According to r²SCAN, GaPt2YGe [No. 129] (remark: elastically unstable) has a stiffness coefficient c11 of 184 GPa, a stiffness coefficient c12 of 98.5 GPa, a stiffness coefficient c13 of 139 GPa, a stiffness coefficient c33 of 203 GPa, a stiffness coefficient c44 of 45.8 GPa and a stiffness coefficient c66 of -6.8 GPa.
At the r²SCAN level, Al4GaRh5 [No. 123] shows a Rh 4d contribution to N(E_F) in states per eV per Rh atom of 0.28, a Ga 4s contribution to N(E_F) in states per eV per Ga atom of 0.009, a Ga 4p contribution to N(E_F) in states per eV per Ga atom of 0.13 and an Al 3p contribution to N(E_F) in states per eV per Al atom of 0.12.
At the r2SCAN+rVV10 shifted to the HSE06 gap level, Pu2TlK3S6 [No. 12] shows a calculated E_onset − E_g of 0.05 eV, a threshold energy for direct absorption of 10 per micrometer of 1.29 eV, an optical absorption coefficient for vertical transitions at a wavelength of 589 nm of 11 per μm and an ideal solar cell efficiency for a 0.5 μm thick absorber with direct absorption only of 24.2 %.
At the r²SCAN level, YNi2 [P6/mmm] shows an unscreened Drude plasma energy of 3.51 eV, a minimum unscreened plasma energy over polarizations of 3.42 eV, a lowest volume plasmon energy E_p of 8.42 eV, a solar absorptance of an opaque sample of 41 %, a visible light transmission (VLT) through a 10 nm film of 18 % and a spectral width of the hyperbolic regime of 0.00 eV.